With rev-vdW-DF2, we obtain for MoO(N(CH3)2)/Mo(321) a minimum Mo-Mo bond length between adsorbate and surface of 2.49 angstrom, a shortest N–Mo bond length between adsorbate and surface of 2.21 angstrom, a shortest O–Mo bond length between adsorbate and surface of 2.02 angstrom, a d_Mo–N of the adsorbed species of 2.10 angstrom, a d_max(C-N) within the adsorbate of 1.48 angstrom and a d_Mo–O of the adsorbed species of 1.99 angstrom.
With rev-vdW-DF2, we obtain for Mo/N-terminated β-Mo2N(001) with adsorbed Mo(NH2)Cl5 a minimum Mo-Mo bond length between adsorbate and surface of 3.46 angstrom, a shortest Cl–Mo bond length between adsorbate and surface of 2.40 angstrom, a shortest N–Mo bond length between adsorbate and surface of 2.11 angstrom, a d_max(Mo-Cl) within the adsorbate of 2.59 angstrom, a d_Mo–N of the adsorbed species of 2.15 angstrom and a d_N–H of the adsorbed species of 1.03 angstrom.